Calculated properties

intermediate of the gas-phase silylation Rh(Me-amd)(CO)2 + Si2H6 → Rh(SiH3)(CO)2 + SiH3N(C(CH3)(NCH3))(CH3), singlet, whose only reacting bonds are the old Rh-N and the new Rh-Si; Me-amd: N,N'-dimethylacetamidinate | ωB97X-D3(BJ) | r_Rh–N (bond cleaved in the reaction) 2.08 angstrom | bond order (Mayer) of the Rh–N bond broken on going from reactants to products 0.90 | scissile Si–Si bond distance 3.06 angstrom | Mayer bond index of the scissile Si–Si bond 0.10 | d(Rh–Si) for the bond formed by the reaction 2.34 angstrom | MBO(Rh–Si) for the bond formed during the reaction 0.87